Calculated properties

| compound | symmetry | case | functional | remark | result |
|---|---|---|---|---|---|
| MoSi2 | I4/mmm, No. 139 | niobium interstitial migration | optB86b-vdW on r²SCAN geometries | not checked against measurements; may not be converged with the cell's size | solution energy at the highest saddle point, relative to bulk Nb 8.31 eV |
| reaction Hf(CH3O)(MeCp)2(CH3)* → Hf(MeCp)2(CH3)* + CH3O* on Si-terminated HfSi(210) (axes b < c < a) | - | - | rev-vdW-DF2 | this method puts whole depositions too far uphill | reaction energy for separately adsorbed reactants and products -0.10 eV |